We ran DFT (r2SCAN) on orthorhombic gadolinium orthoferrite in #62 and found that its site-resolved spin magnetic moment of Gd is 6.85 Bohr magnetons and its site-resolved spin magnetic moment of Fe is 3.80 Bohr magnetons. We ran PBEsol with its own U and V on GdScO3 in Pnma (on the r2SCAN structure) and found that its site-resolved spin magnetic moment of Gd is 6.78 Bohr magnetons. We ran DFT-PBE on GdPt in Pnma and found that its site-resolved spin magnetic moment of Gd is 6.96 Bohr magnetons. We ran rev-vdW-DF2 on tetragonal gadolinium dicarbide in #139 and found that its site-resolved spin magnetic moment of Gd is 6.81 Bohr magnetons.